- α-copper(II) orthovanadate (010) (P-1), terminated by O (out of VO2) over VO (out of VO2) and CuO, from the bulk band edges: hybrid DFT (HSE06) IP 9.30 eV
- fibrous red P (P-1): r2SCAN+rVV10 with HSE06 band edges p-type pinning energy E_pin(p) − E_VBM -0.18 eV, n-type doping limit below the CBM -0.01 eV
- SrPd2Cu3 (10-10) (P6/mmm), terminated by half a layer of SrCu over Pd: DFT (r2SCAN) scalar surface stress ½ Tr f (positive if tensile) 1.2 N/m
- Ti2AlC (R-3m): DFT (r2SCAN) formation energy per atom -0.74 eV/atom
- Sr2TiO(PO4)2 (Cc), O(i): r2SCAN with HSE06 band edges number of unpaired electrons in the +2 charge state 0.00, number of unpaired electrons in the +1 charge state 1, number of unpaired electrons in the 0 charge state 0.00, number of unpaired electrons in the -2 charge state 0.00
- BaSrCu2 (P6_3mc): r2SCAN+rVV10 formation energy per atom -0.03 eV/atom
- GeAsSe (C2/m), self-trapped hole: r2SCAN+rVV10 (remark: no self-trapped carrier was found) energy gain of the trapped state over the delocalized state 0.00 eV
- SrCuAs (P63/mmc), Se on As's site: hybrid DFT (HSE06) (0/+) donor level above the valence band 0.51 eV, (0/+) donor level below the conduction band 0.03 eV
- ZnSe (F-43m), C migration by the interstitial mechanism, zinc-blende, charge 0, unpaired electrons: 2: DFT (r2SCAN) (remark: If the spin changes on the way, to 0 unpaired electrons, the barrier in r2SCAN could be as low as 0.99 eV; If the spin changes on the way, to 0 unpaired electrons, the barrier in HSE06 could be as low as 0.88 eV; In r2SCAN, in the smaller cell, this record's own spin lies at only 0.86 eV at the highest saddle of the path with 0 unpaired electrons) E_mig for 3D diffusion 1.39 eV
- Ni3PdTe8 (C2/m): r2SCAN+rVV10 energy of exfoliation 30.6 meV/Å², energy per atom required to isolate a layer from the bulk 128 meV atom⁻¹, interlayer binding energy for an energetically more favourable stacking 35.6 meV/Å², single-layer electronic density of states at the Fermi energy 0.50 per eV per atom, single-layer work function Φ 4.57 eV
- SrCo(CO3)2 (10-2) (P-1), terminated by O over O and SrCoC2O2: r2SCAN+U atom-projected moment m of the Co atoms closest to the surface 2.60 μB
- tilasite (CaMg(AsO4)F), N(O), on the 8f position with (x, y, z) = (0.11, 0.22, 0.62): hybrid DFT (HSE06) (2+/3+) triple donor level above the valence band 1.41 eV, (2+/3+) triple donor level below the conduction band 4.91 eV, (−/0) acceptor level above the valence band 2.91 eV, (−/0) acceptor level below the conduction band 3.41 eV